First-principles data

We ran r2SCAN on V2W3Hg in P4/nmm and found that its ΔEf is 0.03 eV/atom. When CsBa6Ru3Os2O18 in P-3m1 is calculated with PBEsol, the ΔEf is -1.91 eV/atom. When Ta3C2 in Fddd is calculated with r2SCAN, the ΔEf is -0.65 eV/atom. When NaTaN2 in P4_12_12 is calculated with r2SCAN, the ΔEf is -1.11 eV/atom. When Cs2Mg5B4N8 in C2/c is calculated with r2SCAN, the ΔEf is -0.98 eV/atom. We ran HSE06 on BiAs3O6 in P-1 and found that its ΔEf is -1.18 eV/atom. When RbCuSe in Pnma is calculated with r2SCAN+rVV10, the ΔEf is -0.75 eV/atom. We ran r2SCAN+rVV10 on HgAsO3I in R-3 and found that its ΔEf is -0.93 eV/atom.